Calculated properties

cesium tin gallium fluoride CsSnGaF6 (space group P1), neutral F vacancy (site 2 of 6), 27-atom host supercell
functional: HSE06 hybrid DFT
calculated widest gap in the density of states around EF: 2.163 eV
calculated E_LUMO − E_HOMO: 2.069 eV
total magnetization of the cell: 1 μB

CaPd2GeP (space group Fmm2)
functional: rev-vdW-DF2
calculated energy band gap: 0.00 eV

scandium monogermanide (ScGe) (space group Pnma), Pb atom occupying a Ge lattice site, 25% Pb doping
functional: HSE06 hybrid DFT
electronic density of states near the Fermi level (within about 0.4 eV): 0.397 states/eV per atom

CuAsSe2, thin (100)-oriented layer, thickness ≈ 8 Å, indices referred to the ordered cell, Sb substituted for the outermost As
functional: MS0
CBM depth below vacuum: 4.27 eV

hafnium palladium germanide Hf2PdGe2 (space group P4/mbm), In atom occupying a Ge lattice site, substituted fraction x = 1/12
functional: PET-OMat-S (machine-learned potential)
substitution energy E_sub: 1.32 eV

rubidium lithium titanium chloride Rb2LiTiCl6 (space group P-3m1)
functional: LC-ωPBE
calculated E_LUMO − E_HOMO: 8.575 eV
maximum site-projected spin moment: 0.874 μB

Mg4Au3Cu (space group R-3m), (11-20) surface, 6.8 Å film
functional: HSE06 hybrid DFT
work function Φ: 4.01 eV

calcium copper silicide CaCu2Si (space group P6_3/mmc), (10-10) slab, d_slab = 10.5 Å
functional: r2SCAN meta-GGA
remark: doubtful
electronic density of states near the Fermi level (within about 0.2 eV): 0.431 states/eV per atom

chromium tantalum carbide CrTaC2 (space group P4/mmm)
functional: GGA-PBEsol
electronic density of states near the Fermi level (within about 0.2 eV): 0.632 states/eV per atom
average electron speed at the Fermi level: 3.022 10⁵ m/s
spin polarization near the Fermi level: 48.39 %
shear modulus (VRH average): 190.6 GPa
VRH-averaged elastic modulus E: 467.3 GPa
elastic stiffness coefficient c11: 554.2 GPa

W-Mo compound WMo9 (space group P4/mmm), (101) slab, d_slab = 9.2 Å
functional: GGA-PBEsol
remark: doubtful
electronic density of states near the Fermi level (within about 0.2 eV): 0.799 states/eV per atom

Ba-Sr-Mg compound Ba2SrMg (space group P4/mmm), (110) slab, d_slab = 12.2 Å
functional: GGA-PBEsol
work function Φ: 2.57 eV

Sc-Au-In compound ScAuIn (space group P6_3/mmc), (10-10) slab, d_slab = 8.3 Å
functional: HSE06 hybrid DFT
work function Φ: 3.11 eV

černýite (CCdTS)
functional: CAM-B3LYP
remark: doubtful
calculated widest gap in the density of states around EF: 3.662 eV
measured: band gap = 1.39 eV (tetragonal)

Au-Cu compound AuCu5, thin (10-10)-oriented layer, thickness ≈ 12 Å, indexed as {11-20} in the underlying hexagonal cell, Ni substituted for the outermost Cu
functional: GGA-PBEsol
magnetization M: 0.05 Bohr magnetons per atom

titanium aluminum nitride Ti3AlN (space group Cmcm)
functional: SevenNet-0 (machine-learned potential)
K0: 130 GPa

ytterbium iron germanide YbFe4Ge2 (space group P4_2/mnm), (100) slab, d_slab = 7.1 Å
functional: PBEsol+SOC
remark: 4f moments left out
magnetization M: 0.78 Bohr magnetons per atom